r²SCAN+rVV10 run on Al2 O6 Sr3 (I4/mmm, #139) finished: atomic volume = 12.8 Å^3/atom
DFT-LDA run on As2 Cs1 Mg2 Na1 (P4mm, #99) finished: ΔE_f = -0.65 eV per atom